DFT results

Q: What does HSE06 give for Cl_ad on free-standing ML β-As (remark: such sites, shapes and spins missed their lab check)?
A: The height of the Cl atom above the sheet's outer atomic plane (charge 0) is 2.09 Å, the Bader charge of the Cl atom (charge 0) is -0.51 e, the net spin moment (charge -1) is 0.0 μB, the distance from the Cl atom to its nearest neighbour, As (charge -1) is 2.87 Å, the height of the Cl atom above the sheet's outer atomic plane (charge -1) is 2.06 Å and the Bader charge of the Cl atom (charge -1) is -0.68 e.

Q: What does HSE06 give for Cl adatom on free-standing monolayer MoSi<sub>2</sub>N<sub>4</sub> (remark: such sites, shapes and spins missed their lab check)?
A: The height of the Cl atom above the sheet's outer atomic plane (charge 0) is 2.59 Å, the Bader charge of the Cl atom (charge 0) is -0.78 e, the net spin moment (charge -1) is 0.0 μB, the distance from the Cl atom to its nearest neighbour, Si (charge -1) is 2.08 Å, the height of the Cl atom above the sheet's outer atomic plane (charge -1) is 2.55 Å and the Bader charge of the Cl atom (charge -1) is -0.80 e.